Crystal & Symmetry & Theory & Total energy with respect to the P4mm configuration with 40% unlike-atom pairs [meV per atom] \\
\hline
YSc$_2$In$_3$N$_6$ & Imm2, #44 & r2SCAN & -0.048 \\